According to HSE03, a (11-20)-oriented surface of rhombohedral Pb₄S₃Se (space group R-3m) (slab thickness = 4.2 Å) has an electron affinity χ of 3.00 eV.

According to DFT-LDA, a (10-10)-oriented surface of trigonal PtCuSn₂ (space group P-3m1) (slab thickness = 3.5 Å) has a specific surface energy of 1.04 J/m2.

According to HSE06@PBE, a (110)-oriented surface of orthorhombic Ga₂Al₂PN₃ (space group Fmm2) (slab thickness = 9.5 Å) has a theoretical band-gap energy of 1.70 eV.

At the r2SCAN meta-GGA level, a neutral missing Zn atom (VZn) in monoclinic Na₂Zn₂O₃ (space group P2₁/c) (28-atom cell, μi = μi(pure element)) shows a defect formation enthalpy ΔHf of 5.20 eV.